DFT results

MoB (space group I41/amd, tetragonal) by r²SCAN => lattice constant a 3.115 Å, lattice constant c 16.97 Å, density 8.613 g/cm³, mean distance to the nearest neighbour 2.089 Å, shortest distance from B to its first shell of neighbours 1.865 Å, longest distance from B to its first shell of neighbours 1.865 Å [measured: a = 3.11, c = 16.95 Å (tetragonal), density 8.65 g/cm³ (α)]
LaPtSn2Si (space group I4mm, tetragonal), fixed LaPtGe2Si cell by HSE => calculated band gap 0.00 eV